## HfAg₂Te₃ (space group C2/m, No. 12), (401̄)-oriented surface, Te-terminated, with half a plane of Ag and Te beneath
r2SCAN+rVV10 results
perpendicular relaxation of the outermost tellurium atoms away from the slab's central plane: 0.08 Å

## ZnHg₄Te₅ (space group R3m, No. 160), (112̄0)-oriented surface, ZnHg4Te5-terminated, with ZnHg4Te5 beneath
r2SCAN+rVV10 results
perpendicular relaxation of the outermost zinc atoms away from the slab's central plane: -0.78 Å

## Co₃Ca₂O₈ (space group P1̄, No. 2), (010)-oriented surface, O-terminated, with O and Ca beneath
r2SCAN+U results
perpendicular relaxation of the outermost oxygen atoms away from the slab's central plane: -0.23 Å

## La₆N₃SeS₂ (space group C2/m, No. 12), (001)-oriented surface, terminated by half a plane of Se, with La beneath
r²SCAN results
perpendicular relaxation of the outermost selenium atoms away from the slab's central plane: 0.10 Å

## Ga₂Co₃Fe (space group P3̄m1, No. 164), (101̄1)-oriented surface, terminated by 0.5 Co (out of 3 Co), with half a plane of Ga, 2.5 Co (out of 3 Co) and Fe₂Ga beneath
r²SCAN results
perpendicular relaxation of the outermost cobalt atoms away from the slab's central plane: -0.31 Å

## Bi₂SrO₆ (space group P6₃/mcm, No. 193), (101̄0)-oriented surface, terminated by half a plane of SrO₂, with Bi beneath
r²SCAN results
perpendicular relaxation of the outermost oxygen atoms away from the slab's central plane: 0.04 Å
perpendicular relaxation of the outermost strontium atoms away from the slab's central plane: -0.70 Å

## Ti₃ScN₄ (space group Cmmm, No. 65), (201)-oriented surface, Ti3ScN4-terminated, with Ti3ScN4 beneath
r²SCAN results
perpendicular relaxation of the outermost nitrogen atoms away from the slab's central plane: 0.03 Å
perpendicular relaxation of the outermost scandium atoms away from the slab's central plane: 0.05 Å
perpendicular relaxation of the outermost titanium atoms away from the slab's central plane: -0.14 Å

## Ba2YInTe5 (space group Cmc21), (010) surface, ending in Te over Te
r2SCAN+rVV10 results
perpendicular relaxation of the outermost tellurium atoms away from the slab's central plane: -0.01 Å

## calcium dihydrogen arsenate (space group P1̄, No. 2), (010)-oriented surface, terminated by half a plane of H, with H and O beneath
r²SCAN results
perpendicular relaxation of the outermost hydrogen atoms away from the slab's central plane: -0.33 Å

## rubidium nickel tribromide (space group P6₃/mmc, No. 194), (101̄0)-oriented surface, RbBr-terminated, with 2 Br beneath
r2SCAN+U+rVV10 results
perpendicular relaxation of the outermost bromine atoms away from the slab's central plane: 0.00 Å
perpendicular relaxation of the outermost rubidium atoms away from the slab's central plane: -0.35 Å

## BaSr3Ti4O12 (space group P4/mmm), (101) surface, ending in half a plane of BaO over TiO2
r²SCAN results
perpendicular relaxation of the outermost oxygen atoms away from the slab's central plane: -0.20 Å
perpendicular relaxation of the outermost barium atoms away from the slab's central plane: -0.02 Å

## Zn₃GeF₈ (space group Cm, No. 8), (010)-oriented surface, Zn₃GeF₈-terminated, with Zn₃GeF₈ beneath
r²SCAN results
perpendicular relaxation of the outermost germanium atoms away from the slab's central plane: 0.28 Å

## IrMn₂ (space group Cmcm, No. 63), (131)-oriented surface, IrMn2-terminated, with IrMn2 beneath
r²SCAN results
perpendicular relaxation of the outermost iridium atoms away from the slab's central plane: -0.10 Å
perpendicular relaxation of the outermost manganese atoms away from the slab's central plane: 0.05 Å

## Cu₂ScLaSi₂ (space group P3̄m1, No. 164), (101̄0)-oriented surface, terminated by half a plane of LaSc, with CuSi beneath
r²SCAN results
perpendicular relaxation of the outermost lanthanum atoms away from the slab's central plane: -0.22 Å
perpendicular relaxation of the outermost scandium atoms away from the slab's central plane: -0.17 Å

## Zn₂Ag₂F₇ (space group Fd3̄m, No. 227), (110)-oriented surface, terminated by half a plane of AgZn, with 2 F beneath
r²SCAN results
perpendicular relaxation of the outermost silver atoms away from the slab's central plane: 0.43 Å
perpendicular relaxation of the outermost zinc atoms away from the slab's central plane: -0.13 Å

## ZnMgO₂ (space group Pna2₁, No. 33), (010)-oriented surface, ZnMgO2-terminated, with ZnMgO2, pattern: 1 of 2 that end so beneath
r²SCAN results
perpendicular relaxation of the outermost oxygen atoms away from the slab's central plane: -0.01 Å
perpendicular relaxation of the outermost magnesium atoms away from the slab's central plane: -0.11 Å
perpendicular relaxation of the outermost zinc atoms away from the slab's central plane: -0.25 Å

## BaPtTaO6 (space group P312), (0001) surface, ending in half a plane of Ba over 3 O
r²SCAN results
perpendicular relaxation of the outermost barium atoms away from the slab's central plane: -0.47 Å

## Y3Cu2 (space group Cmmm), (010) surface, ending in half a plane of Y over Y and Cu
r²SCAN results
perpendicular relaxation of the outermost yttrium atoms away from the slab's central plane: -0.16 Å

## Ru2Pt3 (space group R-3m), (10-11) surface, ending in half a plane of Pt over Ru, Pt and Pt
r²SCAN results
perpendicular relaxation of the outermost platinum atoms away from the slab's central plane: -0.19 Å

## PdYSi (space group Pmmn, No. 59), (010)-oriented surface, terminated by half a plane of Y, with Pd, Si, Pd, Si, 2 Y, Si, Pd, Si, Pd and 2 Y beneath
r²SCAN results
perpendicular relaxation of the outermost yttrium atoms away from the slab's central plane: -0.27 Å

## Pt₂La₅ (space group C2/c, No. 15), (001)-oriented surface, LaPt-terminated, with La beneath
r²SCAN results
perpendicular relaxation of the outermost platinum atoms away from the slab's central plane: -0.34 Å
perpendicular relaxation of the outermost lanthanum atoms away from the slab's central plane: -0.20 Å

## orthorhombic chromium monoboride, (111)-oriented surface, B-terminated, with Cr beneath
r²SCAN results
perpendicular relaxation of the outermost boron atoms away from the slab's central plane: -0.02 Å

## Pt₂LaSr (space group Amm2, No. 38), (100)-oriented surface, terminated by half a plane of SrPt, with LaPt beneath
r²SCAN results
perpendicular relaxation of the outermost strontium atoms away from the slab's central plane: -0.02 Å
perpendicular relaxation of the outermost platinum atoms away from the slab's central plane: -0.36 Å

## nickel niobate (space group P4₂/mnm, No. 136), (001)-oriented surface, terminated by half a plane of NiO₂, with NbO₂ beneath
r2SCAN+U results
perpendicular relaxation of the outermost nickel atoms away from the slab's central plane: -0.22 Å
perpendicular relaxation of the outermost oxygen atoms away from the slab's central plane: -0.13 Å

## SnVFe₂ (space group Fm3̄m, No. 225), (111)-oriented surface, terminated by half a plane of Sn, with Fe beneath
r²SCAN results
perpendicular relaxation of the outermost tin atoms away from the slab's central plane: -0.04 Å

## Al₆Co (space group Cmcm, No. 63), (111)-oriented surface, Al-terminated, with Al, Al and Al beneath
r²SCAN results
perpendicular relaxation of the outermost aluminum atoms away from the slab's central plane: -0.17 Å

## hexagonal plutonium trihydride (space group P6₃/mmc, No. 194), (0001)-oriented surface, H-terminated, with PuH beneath
r²SCAN results
perpendicular relaxation of the outermost hydrogen atoms away from the slab's central plane: -0.02 Å

## SnZnNd (space group P6₃/mmc, No. 194), (101̄4)-oriented surface, Zn-terminated, with Sn, Sn, Zn and 4 Nd beneath
r²SCAN results
perpendicular relaxation of the outermost zinc atoms away from the slab's central plane: -0.54 Å

## V2O5 (space group Pnma), (001) surface, ending in half a plane of O over O, O, V, 2 O, V, V, 2 O, V, O, O, 2 O and O
r2SCAN+rVV10 results
perpendicular relaxation of the outermost oxygen atoms away from the slab's central plane: -0.04 Å

## C₆H₈MnO₄ (space group C2/c, No. 15), (010)-oriented surface, MnH₂O₂-terminated, with 2 H beneath
r2SCAN+rVV10 results
perpendicular relaxation of the outermost hydrogen atoms away from the slab's central plane: -0.01 Å
perpendicular relaxation of the outermost manganese atoms away from the slab's central plane: -0.18 Å
perpendicular relaxation of the outermost oxygen atoms away from the slab's central plane: 0.00 Å

## ZrHfN₂ (space group R3̄m, No. 166), (101̄4)-oriented surface, ZrHfN2-terminated, with ZrHfN2 beneath
r²SCAN results
perpendicular relaxation of the outermost nitrogen atoms away from the slab's central plane: 0.06 Å
perpendicular relaxation of the outermost zirconium atoms away from the slab's central plane: -0.12 Å
perpendicular relaxation of the outermost hafnium atoms away from the slab's central plane: -0.10 Å

## Sr₂SiS₄ (space group P2₁/m, No. 11), (101̄)-oriented surface, Sr-terminated, with S beneath
r²SCAN results
perpendicular relaxation of the outermost strontium atoms away from the slab's central plane: -0.24 Å